Task: estimate the HSE06 result for an N vacancy near the Si₃N₄/polar-GaN interfaces (0.8 Å into the GaN from interface 2 (N-face (000-1) GaN against Si₃N₄), site bonded to 3 Ga + 1 Si) (remark: one site in one model; not converged with the cell's size; this method missed its lab check).
Answer: vertical transition level relative to the valence band maximum of GaN, q = -1 → -2 3.75 eV, ionic relaxation energy in charge state -2 after a vertical transition from charge state -1 0.61 eV, vertical transition level relative to the valence band maximum of GaN, q = -2 → -1 2.44 eV, ionic relaxation energy in charge state -1 after a vertical transition from charge state -2 0.71 eV and 1D configuration coordinate offset ΔQ, charge states -1/-2 3.7 amu^½ Å